Computed values

- Zr3N2 in R-3m, #166: r²SCAN atomic volume 14.6 Å3/atom
- PtHfBa2O6 in Fm-3m, #225: LDA atomic volume 13.0 Å3/atom
- Pd7Ti in I4/mmm, #139: r²SCAN atomic volume 14.9 Å3/atom
- Au3VY2 in R-3m, #166: PET-OMat-S (machine-learned potential) atomic volume 20.8 Å3/atom